Computed values

With PBEsol, we obtain for Cu substituting for Au (6-fold site) in Ni3Au3Te8 in R-3m (1 in 6) a density of states within about 0.4 eV of the Fermi energy of 0.619 states/eV per atom.
With rev-vdW-DF2, we obtain for Hf2ZrSe2Te4 in P3m1 a density of states within about 0.4 eV of the Fermi energy of 0.225 states/eV per atom.